Calculated properties

bulk GaAs (F-43m) in which 1.56% of the arsenic sites are occupied by antimony (impurity density 3.4×10²⁰ cm⁻³), periodic array of neutral dopants, at the undoped r2SCAN lattice, site symmetry -43m | r2SCAN meta-GGA (remark: not checked against measurements) | mean nearest-neighbor distance of Sb 2.584 Å | displacement of Sb from the lattice site 0.00 Å | mean nearest-neighbor distance of the replaced atom in the undoped host 2.454 Å